Computed values

Crystal; Space group; Method; Remark; Energy of mixing from LaSe2 and YSe2 in the C2/m structure [meV/atom]
YLaSe4; C2/m; WC; doubtful: it includes the strain energy of another functional's geometry; 19.05
YLa3Se8; Cm; DFT (PBEsol); doubtful: the cell and its end members may not have kept one structure; 19.89